First-principles data

## 1T-ZrSe2 (space group #164)
HSE06 with spin-orbit coupling results
signed inversion gap at the HSE06 level (positive if normal, negative if inverted): 1.60 eV
energy gap E_g from HSE06 with spin-orbit interaction: 0.66 eV
HSE06 topological band gap: 0.00 eV

## GaGeS (space group #166)
HSE06 with spin-orbit coupling results
signed inversion gap at the HSE06 level (positive if normal, negative if inverted): 0.58 eV
energy gap E_g from HSE06 with spin-orbit interaction: 0.58 eV
HSE06 topological band gap: 0.00 eV

## LaCO (space group #12)
HSE06 with spin-orbit coupling results
signed inversion gap at the HSE06 level (positive if normal, negative if inverted): 4.60 eV
energy gap E_g from HSE06 with spin-orbit interaction: 4.33 eV
HSE06 topological band gap: 0.00 eV

## Ag2CdSiO4 (space group #82)
HSE06 with spin-orbit coupling results
signed inversion gap at the HSE06 level (positive if normal, negative if inverted): 2.20 eV
energy gap E_g from HSE06 with spin-orbit interaction: 1.25 eV
HSE06 topological band gap: 0.00 eV

## As2Te2S (space group #166)
HSE06 with spin-orbit coupling results
signed inversion gap at the HSE06 level (positive if normal, negative if inverted): 0.50 eV
energy gap E_g from HSE06 with spin-orbit interaction: 0.50 eV
HSE06 topological band gap: 0.00 eV

## α-PbO2-type SnO2 (space group Pbcn)
HSE06 with spin-orbit coupling results
signed inversion gap at the HSE06 level (positive if normal, negative if inverted): 3.12 eV
energy gap E_g from HSE06 with spin-orbit interaction: 3.12 eV
HSE06 topological band gap: 0.00 eV

## In2HfS3 (space group #11)
HSE06 with spin-orbit coupling results
signed inversion gap at the HSE06 level (positive if normal, negative if inverted): 0.91 eV
energy gap E_g from HSE06 with spin-orbit interaction: 0.23 eV
HSE06 topological band gap: 0.00 eV

## Ge2Se (space group #63)
HSE06 with spin-orbit coupling results
signed inversion gap at the HSE06 level (positive if normal, negative if inverted): -0.35 eV
energy gap E_g from HSE06 with spin-orbit interaction: 0.00 eV
HSE06 topological band gap: 0.00 eV

## Al2SiSe (space group I-42d)
HSE06 with spin-orbit coupling results
signed inversion gap at the HSE06 level (positive if normal, negative if inverted): 1.96 eV
energy gap E_g from HSE06 with spin-orbit interaction: 1.79 eV
HSE06 topological band gap: 0.00 eV

## CsCl-type CsAu (space group #221)
HSE06 with spin-orbit coupling results
signed inversion gap at the HSE06 level (positive if normal, negative if inverted): 1.48 eV
energy gap E_g from HSE06 with spin-orbit interaction: 1.15 eV
HSE06 topological band gap: 0.00 eV

## Bi2As2Se3 (space group #166)
HSE06 with spin-orbit coupling results
signed inversion gap at the HSE06 level (positive if normal, negative if inverted): -1.29 eV
energy gap E_g from HSE06 with spin-orbit interaction: 0.03 eV
HSE06 topological band gap: 0.00 eV

## SrBiS2F (space group #129)
HSE06 with spin-orbit coupling results
signed inversion gap at the HSE06 level (positive if normal, negative if inverted): 4.39 eV
energy gap E_g from HSE06 with spin-orbit interaction: 0.70 eV
HSE06 topological band gap: 0.00 eV